Computed values

| Formula | System | Theory | Remark | Result |
|---|---|---|---|---|
| regular O site near the interface between amorphous InGaZnO4 and amorphous Al2O3 on top of it | 2.0 Å into the amorphous Al2O3 from interface 1, total charge +1, reaction: O-H → H on another O, sought towards the channel's middle | HISS + transition-state theory with a kT/h prefactor | one path at one site in one model; not checked against measurements | base-10 logarithm of the reverse rate constant (s⁻¹) including zero-point energy at 125 °C 8.7; base-10 logarithm of the reverse rate constant (s⁻¹) including zero-point energy at 400 °C 10.7 |
| θ-Al2O3 | vacancy on the O sublattice (V_O), charge -1, spin 1/2, on the O site with 3 Al at a mean 1.79 Å, about Cs symmetry, nucleus: O with 3 Al at 1.75 to 1.90 Å, 1.9 Å from the atom with the most spin, mean of 2 alike | HSE06 | - | p-orbital spin population in the atom's PAW sphere 0.015 electrons |